The band of the Si-O stretch of OH bonded to Si (mixed with the bend of OH bonded to Si; motion of the slab's own bonds; the highest in wavenumber of 3 such; one mode per cell) at the reacting site before the step O-H* + O-SiMe2(NMe2)* → (O)2SiMe2* + HNMe2 (earlier: SiMe2(NMe2)2 binds at O-H and loses NMe2 as HNMe2) on OH-terminated amorphous SiO2 (4.1 OH nm⁻²) (1.5 nm² cell) was studied in GGA-PBEsol (remark: not checked against measurements; one small patch, and a learned potential made the glass; rough, from few k-points), where its in-plane IR intensity per cell (x + y) equals 7.3 km/mol.